Mo replacing Si at the Σ = 5 (310)[001] symmetrical tilt grain boundary in C1 (fluorite) CoSi₂, solute coverage of 1.12 nm⁻² | DFT-r2SCAN (remark: a lower structure may exist) | minimum Mo–Si separation: 2.42 Å | minimum Mo–Co separation: 2.57 Å | Bader charge q_B of the Mo impurity: 0.48 e | Δδ_n (normal expansion, relative to clean GB): -0.04 Å